HSE06 run on AlIn₂ScO₆ in C2/m, nitrogen-on-oxygen substitution (N_O) (3-fold site), 1 in 24 finished: substitutional energy = 4.72 eV
PBEsol run on OsSr₂O₆ in P-3, yttrium-on-strontium substitution (Y_Sr), 1 in 6 finished: substitutional energy = -1.80 eV
r2SCAN+rVV10 run on D022 niobium trialuminide, rhenium-on-niobium substitution (Re_Nb), 1 in 9 finished: substitutional energy = 1.53 eV
r²SCAN run on BaPd6Ge4 in P-6m2, Sn substituting for Ge (9-fold site), 1 in 12 finished: substitutional energy = 0.00 eV
HSE06 run on NbAsTe in C2/m, molybdenum-on-niobium substitution (Mo_Nb), 1 in 10 finished: substitutional energy = 1.64 eV
BEEF-vdW run on BTO (BaTiO₃) in P2₁/m, yttrium-on-barium substitution (Y_Ba), 1 in 6 (remark: doubtful: it includes the strain energy of another functional's geometry) finished: substitutional energy = 0.27 eV
HSE06 run on NiPdGe in P4/nmm, tin-on-germanium substitution (Sn_Ge), 1 in 8 finished: substitutional energy = 0.55 eV
LDA run on In₂Cu₂S₃Te in C2, lead-on-copper substitution (Pb_Cu), 1 in 8 (remark: doubtful: it includes the strain energy of another functional's geometry) finished: substitutional energy = 0.99 eV
MACE-MPA-0 (machine-learned potential) run on GaIn₃Sc₂N₆ in P3m1, germanium-on-indium substitution (Ge_In) (site 1 of 3), 1 in 9 finished: substitutional energy = 0.37 eV
PET-OMAD-S+D3(BJ) (machine-learned potential) run on chalcopyrite zinc tin phosphide, silver-on-zinc substitution (Ag_Zn), 1 in 8 finished: substitutional energy = 1.33 eV
MS-B86bl run on sodium tricyanomethanide (NaC₄N₃) in P-1, phosphorus-on-nitrogen substitution (P_N) (site 1 of 3), 1 in 18 (remark: doubtful: it includes the strain energy of another functional's geometry) finished: substitutional energy = 1.45 eV
PBEsol run on HfZr7N8 in C2/m, Se substituting for N (site 4 of 4), 1 in 24 finished: substitutional energy = 4.09 eV
HSE06 run on SnCd₃Se₄ in I-42m, indium-on-tin substitution (In_Sn), 1 in 4 finished: substitutional energy = -0.36 eV
PBEsol run on Cu3AsS4 in I-42m, Bi substituting for As, 1 in 4 finished: substitutional energy = 0.24 eV
r2SCAN+rVV10 run on VWGeSi3 in Amm2, Hf substituting for W, 1 in 6 finished: substitutional energy = 0.29 eV
HSE06 run on Ga₃Pd₂Ca in P6/mmm, zinc-on-gallium substitution (Zn_Ga), 1 in 18 (remark: doubtful: it includes the strain energy of another functional's geometry) finished: substitutional energy = 0.18 eV
LDA run on Cs₄HF₃ in Pm-3m, oxygen-on-fluorine substitution (O_F), 1 in 12 (remark: doubtful: it includes the strain energy of another functional's geometry) finished: substitutional energy = 4.13 eV
HSE06 run on Zn₃Hg₂SeTe₄ in Cm, antimony-on-tellurium substitution (Sb_Te) (site 3 of 4), 1 in 12 (remark: doubtful: it includes the strain energy of another functional's geometry) finished: substitutional energy = 1.65 eV
r²SCAN run on Zn2SiO4-V in Imma, Ga substituting for Si, 1 in 4 finished: substitutional energy = 4.35 eV
MACE-MPA-0 (machine-learned potential) run on AlGa₆Sb₇ in Cm, lead-on-gallium substitution (Pb_Ga) (site 2 of 6), 1 in 18 finished: substitutional energy = 0.81 eV
LDA run on Ga₃In₃SeTe₅ in Cm, aluminum-on-gallium substitution (Al_Ga) (site 2 of 3), 1 in 9 (remark: doubtful: it includes the strain energy of another functional's geometry) finished: substitutional energy = -0.24 eV
AM05 run on L12 SnPd₃ in Pm-3m, bismuth-on-palladium substitution (Bi_Pd), 1 in 24 (remark: doubtful: it includes the strain energy of another functional's geometry) finished: substitutional energy = 1.90 eV
PET-OMAD-S (machine-learned potential) run on Co₉V₂Ti in P4/mmm, niobium-on-vanadium substitution (Nb_V), 1 in 8 finished: substitutional energy = 0.24 eV
AM05 run on NiAs-type aluminum arsenide in P6₃/mmc, gallium-on-aluminum substitution (Ga_Al), 1 in 24 (remark: doubtful: it includes the strain energy of another functional's geometry) finished: substitutional energy = 0.58 eV